Relaxed structures from a DFT study of a free-standing (0001) film of 6 cation layers cut from wurtzite (P63mc) ZnO; 2×2 cell, with 3 × (F⁻ added on the positive face and H⁺ added on the negative face) per 36 Å² cell

They can include metastable forms, forms that only their symmetry keeps from distorting, and reference structures, such as a clean host or a free molecule. Many lattices were held, and may come from another functional. Learned potentials proposed many of the starting structures, and made any amorphous part.

A film (3 F, 3 H, 24 O and 24 Zn atoms), relaxed in r2SCAN+rVV10:
54
Lattice="6.4613 0 0 3.2307 5.5957 0 0 0 30.1" pbc="T T F"
H 3.236 1.865 7.023
H 6.488 1.863 7.024
H 4.86 4.679 7.024
O 8.093 4.666 7.913
O 3.252 1.873 7.992
O 6.472 1.872 7.993
O 4.861 4.661 7.993
Zn 4.861 0.806 8.708
Zn 3.134 3.799 8.71
Zn 6.59 3.8 8.708
Zn 1.632 0.936 8.754
O 1.632 0.936 10.637
O 4.859 0.941 10.618
O 3.25 3.732 10.62
O 6.471 3.733 10.618
Zn 3.258 1.876 11.369
Zn 6.463 1.875 11.358
Zn 4.86 4.653 11.368
Zn 8.09 4.666 11.367
O 3.245 1.871 13.28
O 6.474 1.87 13.268
O 4.86 4.667 13.28
O 8.09 4.668 13.279
Zn 1.623 0.94 13.999
Zn 4.865 0.94 14.004
Zn 3.244 3.736 14.011
Zn 6.475 3.73 14.003
O 1.616 0.945 15.913
O 4.871 0.945 15.916
O 3.244 3.736 15.926
O 6.474 3.721 15.916
Zn 3.243 1.856 16.628
Zn 4.872 4.677 16.628
Zn 8.077 4.675 16.629
Zn 6.474 1.87 16.689
O 3.245 1.841 18.539
O 4.887 4.686 18.539
O 8.064 4.685 18.539
O 6.475 1.872 18.611
Zn 3.245 3.737 19.137
Zn 1.64 0.934 19.338
Zn 4.849 0.933 19.338
Zn 6.475 3.749 19.338
O 3.248 3.74 21.017
O 1.689 0.909 21.248
O 4.806 0.909 21.249
O 6.479 3.805 21.248
Zn 3.248 1.985 21.938
Zn 4.768 4.618 21.938
Zn 8.189 4.618 21.937
Zn 6.479 1.875 22.178
F 1.681 2.836 23.077
F 4.816 2.836 23.077
F 3.249 5.55 23.077
